## cubic AlOsMoLi in F-43m
HSE06 results
near-Fermi-level density of states (DOS, window half-width ≈ 0.2 eV): 0.054 states/eV per atom

## trigonal Al6Cu2CoRh in P3m1, Fe_Al (next to 6 Al, 1 Co, 1 Cu and 3 Rh), substituted fraction x = 1/18
PBEsol results
near-Fermi-level density of states (DOS, window half-width ≈ 0.4 eV): 0.417 states/eV per atom
spin polarization near the Fermi level: -9.09 %
M_tot per cell: 3.499 μB
maximum local spin moment: 2.882 μB

## rhombohedral RhLa2 in R-3m, (11-20) surface plane, t_film = 6.4 Å
HSE06 results
remark: doubtful: it includes the strain energy of another functional's geometry
specific surface energy: 0.89 J m⁻²

## monoclinic ZnAuRbS2 in C2/m, Br_S, substituted fraction x = 1/12
LDA results
remark: doubtful: it includes the strain energy of another functional's geometry
energy of substitution: 1.22 eV